{"formula": "monoclinic Na3PtO4", "sg": "P2/c, no. 13", "xc": "DFT (r2SCAN)", "hole band mass in a direction inclined at 8° to [001] [m₀]": 0.92, "b-axis hole effective mass [m₀]": 3.3, "hole effective mass at 8° from the a* axis [m₀]": 5.0}
{"formula": "tetragonal LiBiPt2O4", "sg": "P4/nmm, no. 129", "xc": "DFT (r2SCAN)", "effective mass of holes in the a–b plane [m₀]": 0.61, "c-axis hole effective mass [m₀]": 0.39}
{"formula": "AlRhNpO6", "sg": "P42nm", "xc": "DFT (r2SCAN)", "effective mass of holes in the a–b plane [m₀]": 6.7, "c-axis hole effective mass [m₀]": 1.8}
{"formula": "Sr2LuTaO6", "sg": "P21/c", "xc": "DFT (r2SCAN)", "b-axis hole effective mass [m₀]": 2.0, "hole band mass in a direction inclined at 14° to [001] [m₀]": 2.3, "hole effective mass at 14° from the a* axis [m₀]": 3.0}